## gas-phase insertion pathway from CrO2Cl2 + SiF2 to CrO2(SiClF2)Cl
ωB97X-D3(BJ) results
r(Cr–Cl) of the reacting bond in the first reactant: 2.11 Å
Mayer bond order in reactant 1 of the Cr–Cl bond involved in the reaction: 1.05
atomic charge of Cr in the first reactant from Hirshfeld population analysis: 0.70 e